Simulation summary

Q: What does r²SCAN give for tetragonal Au2S4Sr [I41/a, tetragonal]?
A: The single-axis rms displacement u_rms (Sr, 0 K) is 0.046 Å, the single-axis rms displacement u_rms (Au, 0 K) is 0.033 Å and the single-axis rms displacement u_rms (S, 0 K) is 0.051 Å.

Task: estimate the r²SCAN result for YNi4As2 [P42/mnm].
Answer: single-axis rms displacement u_rms (Y, 0 K) 0.037 Å, single-axis rms displacement u_rms (Ni, 0 K) 0.043 Å and single-axis rms displacement u_rms (As, 0 K) 0.037 Å

Task: estimate the r2SCAN+U result for triclinic CrMgO8P2Sr [P-1, triclinic].
Answer: single-axis rms displacement u_rms (Sr, 0 K) 0.042 Å, single-axis rms displacement u_rms (Mg, 0 K) 0.055 Å, single-axis rms displacement u_rms (Cr, 0 K) 0.042 Å, single-axis rms displacement u_rms (P, 0 K) 0.040 Å and single-axis rms displacement u_rms (O, 0 K) 0.058 Å

Q: What does r²SCAN give for tetragonal MgN4Zr3 [I4/mmm, tetragonal]?
A: The single-axis rms displacement u_rms (Mg, 0 K) is 0.050 Å, the single-axis rms displacement u_rms (Zr, 0 K) is 0.032 Å and the single-axis rms displacement u_rms (N, 0 K) is 0.051 Å.